orthorhombic IrAl₃ (Cmcm) by r2SCAN => states at Fermi level with spin-orbit coupling 0.20 per eV per atom, cohesive energy with spin-orbit coupling 4.95 eV/atom
orthorhombic YPtSn₄ (Cmcm) by r2SCAN => states at Fermi level with spin-orbit coupling 0.44 per eV per atom
orthorhombic Ca₂PuIr₂ (Immm) by r2SCAN => states at Fermi level with spin-orbit coupling 0.55 per eV per atom
tetragonal ScHf₂In₃ (P4/mmm) by r2SCAN => states at Fermi level with spin-orbit coupling 0.51 per eV per atom